First-principles data

orthorhombic VMn2Rh3 (Pmmm); r2SCAN with spin–orbit coupling; orbital moments (spins along c, Mn): 0.015 μB; orbital moments (spins along b, Mn): 0.014 μB
monoclinic CrTeSe (P21/m); r2SCAN with spin–orbit coupling; orbital moments (spins along [1 0 −0.07], Cr): 0.001 μB; orbital moments (spins along [1 0 −0.07], Te): 0.004 μB; orbital moments (spins along [1 0 −0.07], Se): 0.007 μB; orbital moments (spins along b, Cr): 0.007 μB; orbital moments (spins along b, Te): 0.008 μB; orbital moments (spins along b, Se): 0.007 μB